Simulation summary

formula & symmetry & method & result \\
\hline
Na$_3$Tl$_3$CoBr$_8$ & R$\bar{3}$m, No. 166 & DFT-HSE06 & largest unsigned sphere-projected magnetic moment among cobalt sites 2.71 μB \\
MnP$_2$O$_7$ & P$\bar{1}$, No. 2 & DFT-HSE06 & largest unsigned sphere-projected magnetic moment among manganese sites 2.59 μB \\
MgFeP$_2$O$_7$ & P$\bar{1}$, No. 2 & DFT-HSE06 & largest unsigned sphere-projected magnetic moment among iron sites 3.40 μB \\
Ag3MoI2Cl6 & C2/m & DFT-HSE06 & largest unsigned sphere-projected magnetic moment among molybdenum sites 1.26 μB; largest unsigned sphere-projected magnetic moment among iodine sites 0.11 μB \\